First-principles data

Q: What does HSE06 hybrid DFT give for a neutral O interstitial in RhCu4 in I4/m (30-atom cell, Rh-rich) (remark: doubtful: it includes the strain energy of another functional's geometry)?
A: The formation enthalpy is 0.92 eV.

Task: estimate the HSE06 hybrid DFT result for a (100) slab of K2Sn3Te5 in C2/m, No. 12 (t_film = 13.6 Å).
Answer: ionization potential (IP) 4.05 eV

Task: estimate the DFT-LDA result for a (001) slab of oP10-CrB4 (t_film = 7.1 Å).
Answer: theoretical band-gap energy 0.00 eV

Q: What does vdW-DF3-opt2 give for a (100) slab of PbCd4Te5 in Imm2, No. 44 (t_film = 6.9 Å)?
A: The ionization potential (IP) is 5.17 eV.

Q: What does r2SCAN meta-GGA give for a (110) slab of LiMgPtSb in F-43m, No. 216 (t_film = 4.6 Å)?
A: The surface energy is 0.65 J m⁻².

Q: What does DFT (PBEsol) give for LaAlO3 in Imma, No. 74?
A: The heat of formation is -3.45 eV per atom.
Experiment gives LaAlO3 (perovskite, R-3c) a formation enthalpy of -3.7345 eV/atom (298 K).

Q: What does BEEF-vdW give for La substituting for Ti in L12 TiPt3 in Pm-3m (1 in 8) (remark: doubtful)?
A: The ΔE_sub is 0.15 eV.

Q: What does DFT-LDA give for a (11-20) slab of ordered LiBaP0.5Sb0.5 in P-6m2, No. 187 (t_film = 7.0 Å) (remark: doubtful: it includes the strain energy of another functional's geometry)?
A: The surface energy is 0.77 J m⁻².

Q: What does r2SCAN meta-GGA give for MnAgAl2 in P4/mmm, No. 123?
A: The DOS near E_F (about ±0.4 eV) is 0.349 states/eV per atom, the spin polarization ratio near the Fermi energy is -11.67 % and the maximum spin magnetic moment on a single atom is 3.131 Bohr magnetons.

Q: What does HSE06 hybrid DFT give for arsenic replacing sulfur (As_S) in HgTl4S2 in P-1, No. 2 (1 in every 10 substituted) (remark: doubtful: it includes the strain energy of another functional's geometry)?
A: The ΔE_sub is 1.89 eV.

Task: estimate the r2SCAN+rVV10 result for Zn substituting for Ca in Li2CaMgCl6 in R3 (1 in 4).
Answer: ΔE_sub 4.41 eV

Task: estimate the r2SCAN meta-GGA result for B substituting for Si (site 4 of 5) in Ti3Si5C8 in Pm (1 in 10).
Answer: net magnetic moment of the simulation cell (spin only) 1 Bohr magnetons and maximum spin magnetic moment on a single atom 0.423 Bohr magnetons

Q: What does MACE-MPA-0 (machine-learned potential) give for Ta2Nb3Pt in Cmmm, No. 65 (remark: doubtful: the cell and its end members may not have kept one structure)?
A: The energy of mixing ΔE_mix (reference states: Nb5Pt and Ta5Pt, both in space group Cmmm) is 19.91 meV atom⁻¹.

Task: estimate the HSE06+D3(BJ) result for an atomically thin sheet of Hf2VS4Te2 in C2/m, No. 12 (2 layers thick).
Answer: theoretical band-gap energy 0.00 eV

Task: estimate the DFT (PBEsol) result for a (110) slab of MoMnFeGa in F-43m, No. 216 (t_film = 6.1 Å).
Answer: magnetic moment 0.52 μB per atom

Q: What does MACE-MPA-0 (machine-learned potential) give for Sr5Ta2Sb2O15 in P3m1, No. 156?
A: The highest zone-center phonon frequency of the computed cell is 835.7 cm⁻¹.

Task: estimate the DFT (PBEsol) result for Y4Ag4TeSe7 in P3m1 (remark: doubtful: the cell and its end members may not have kept one structure).
Answer: energy of mixing ΔE_mix (reference states: YAgSe2 and YAgTe2, both in space group P-3m1) 6.489 meV atom⁻¹

Q: What does r2SCAN meta-GGA give for ordered Cd0.4Zn0.6S0.2Se0.8 in C2, No. 5?
A: The theoretical widest band gap in the vicinity of the Fermi level is 1.558 eV and the theoretical energy gap between occupied and unoccupied states is 1.558 eV.

Task: estimate the DFT (PBEsol) result for a (100) slab of Mg2LaSnGe in I4mm, No. 107 (t_film = 11.0 Å) (remark: doubtful).
Answer: DOS near E_F (about ±0.2 eV) 0.571 states/eV per atom

Task: estimate the r2SCAN+D4 result for a neutral vacancy on the antimony sublattice (V_Sb) (site 2 of 4) in ordered Ga0.75Al0.25Sb in Pm, No. 6 (32-atom cell, chemical potentials of the pure elements).
Answer: formation enthalpy 3.34 eV

Task: estimate the PET-OMat-S (machine-learned potential) result for MnFePd3Ni3 in P4mm, No. 99.
Answer: V/N 13.0 Å³/atom

Task: estimate the DFT-LDA result for the (110) surface of TiMnIrSn in F-43m (4.4 Å film) (remark: doubtful).
Answer: work function Φ 4.31 eV

Q: What does r2SCAN+D3(BJ) give for an atomically thin sheet of TaPtSe3Te in Cm, No. 8 (4 layers thick)?
A: The avg. NN distance r_NN is 2.543 angstrom, the out-of-plane distance between the outermost atoms is 22.47 angstrom and the average spacing between adjacent layers is 6.320 angstrom.

Q: What does r2SCAN meta-GGA give for oxygen replacing carbon (O_C) in TaMo4CN4 in P3m1, No. 156 (1 in every 4 substituted)?
A: The length of lattice vector a is 2.893 angstrom, the unit cell dimension c is 14.20 angstrom, the ⟨d⟩ from the doped site to its 6 NNs is 2.232 angstrom and the per-atom volume change ΔV/V_0 is 0.253 %.